At the HSE06 level, Mg2SO (Cmmm) shows a ΔE_mix vs. P42/mnm MgS and P42/mnm MgO of 75.48 meV/atom.